Benchmark for wurtzite CdSe (P63mc)

Hole mobility at 300 K: calculated: PBEsol on HSE06 bands + SOC 38.1 cm²/(V s) | lab: 50 cm²/(V s) (300 K); 75 cm²/(V s) (300 K)
Density: calculated: r2SCAN+D3(BJ) 5.581 g/cm³; DFT (LDA) 5.836 g/cm³; DFT-PBE 5.325 g/cm³; HSEsol 5.68 g/cm³; DFT-r2SCAN 5.493 g/cm³; PBE+D3(BJ) 5.544 g/cm³; DFT-HSE06 5.478 g/cm³; HSE06+D3 5.73 g/cm³; DFT-PBEsol 5.627 g/cm³; r2SCAN+rVV10 5.59 g/cm³ | lab: 5.67 g/cm³ (hexagonal); 5.66 g/cm³ (cadmoselite, wurtzite type, X-ray density); 5684 kg/m³, or 5.684 g/cm³ (hexagonal, single crystal, 298 K); 5.75 g/cm³ (300 K)
Static dielectric constant: calculated: HSEsol 9.2; r2SCAN+D3 9.59; DFT-r2SCAN 9.6; HSE06+D3 8.84; DFT (LDA) 11.1; r2SCAN0 8.89; RPBE 11.9; BLYP 13.3; r2SCAN+D4 9.65; DFT-PBEsol 11.1; DFT-PBE 11.6; PBE0 9.34; DFT-HSE06 9.43; PBE+D3 10.8 | lab: 10.2 (300 K, for longitudinal acoustic mode); 9.7 (low frequency)